First-principles data

compound; symmetry; system; measured; functional; remark; result
HgVO3 (mercury vanadium oxide); P-1; carriers: holes; -; HSE06 with spin-orbit coupling where it matters, averaged at 300 K, over all directions; -; ⟨mh*⟩ (HSE06) 0.96 m₀
PdBr2; Pnnm; temperature: 600, carriers: electrons, doping: 19; -; r2SCAN's bands with HSE06's correction to the gap (with spin-orbit coupling); -; theoretical band gap including spin-orbit coupling 1.99 eV
Pt2TiO6 (platinum titanium oxide); Pnnm; -; -; r2SCAN; -; enthalpy of formation -1.5 eV/atom
KAsTeS; Cc; -; -; r2SCAN+rVV10; -; magnetization M 0.0 μB per atom
MoTeSe; P-3m1; -; -; r2SCAN+rVV10; -; "density ρ 7.25 g/cm³; decomposition energy ΔEd (compound minus competing phases) 29 meV atom⁻¹; atomization energy per atom 4.24 eV/atom"
Zn4CoFe2GaSn4N12; C2; -; -; r2SCAN; the magnetic order is undecided; "maximum on-site magnetic moment 3.48 μB; magnetic polarization J 0.23 T; energy of the lowest non-ferromagnetic order relative to the ferromagnetic state -279 meV per magnetic atom"
MoSeS; P-3m1; -; -; HSE06; -; "minimum vertical separation between the two lowest conduction bands near the CBM (HSE06, up to 5 eV) 0.03 eV; limited electron density-of-states effective mass (HSE06) 2.09 m₀"
Ag3Cu3Ta2Te8 (silver copper tantalum telluride); R3m; -; -; HSE06; -; theoretical Eg^dir 1.95 eV
RbIn5Te8 (rubidium indium telluride); I-4m2; temperature: 600, bands: hse06, carriers: holes, doping: 19; -; derived from AMSET without the carriers' screening of phonons (r2SCAN's bands fitted to HSE06's, with spin-orbit coupling), and from the phonons' Boltzmann equation (r2SCAN+rVV10); -; p-type zT_max at 600 K with κ_lat extrapolated from 300 K 0.56
Cs8Pb7CdO12 (cesium lead cadmium oxide); R3; -; -; HSE06; -; theoretical E_gap 2.5 eV
Li6Zn2In4Ga8Se12S5; P-3m1; -; -; HSE06; -; theoretical E_gap 1.3 eV
LiAlO2 (lithium aluminum oxide); R-3m; -; LiAlO2 (phase not stated): density = 2.55 g/cm³; r2SCAN; -; "density ρ 2.82 g/cm³; decomposition energy ΔEd (compound minus competing phases) 239 meV atom⁻¹; atomization energy per atom 5.44 eV/atom"
Rh2Si (rhodium silicide); Pnma; -; -; r2SCAN; -; enthalpy of formation -0.7 eV/atom
KTP-type KGa(PO4)F; -; -; -; r2SCAN; -; "density ρ 3.53 g/cm³; decomposition energy ΔEd (compound minus competing phases) -37 meV atom⁻¹; atomization energy per atom 4.97 eV/atom"
intermetallic ScTiNi2; Fm-3m; -; -; r2SCAN; -; "shear modulus 28 GPa; E 79 GPa"
WB6O12; R-3; -; -; r2SCAN; -; mean atomic volume 14 Å3/atom